Simulation summary

MgCu2GeSe4 in I-42m by DFT (PBEsol) (remark: without LO-TO splitting) => top optical phonon 285 cm-1